Computed values

substitutional defect Re_Zr in an unsupported 1T-ZrS2 sheet one monolayer thick
functional: DFT-HSE06
remark: such sites, shapes and spins missed their lab check
Bader charge of the Re atom (charge -2): 0.95 e

o-HfO2 (Pca21, orthorhombic), Re on the Hf site (Re_Hf)
functional: DFT-r2SCAN
Bader charge of the Re atom (defect charge -3): 0.98 e

bixbyite In2O3, Re on the In site (Re_In), on the 24d site with 6 O neighbours at a mean 2.19 Å
functional: DFT-r2SCAN
Bader charge of the Re atom (defect charge +4): 3.05 e
Bader charge of the Re atom (defect charge +3): 2.82 e
Bader charge of the Re atom (defect charge +2): 2.55 e

2H-WSe2 (P63/mmc), Re on W's site
functional: r²SCAN+rVV10
Bader charge of the Re atom (defect charge +1): 0.70 e
Bader charge of the Re atom (defect charge 0): 0.70 e
Bader charge of the Re atom (defect charge -1): 0.64 e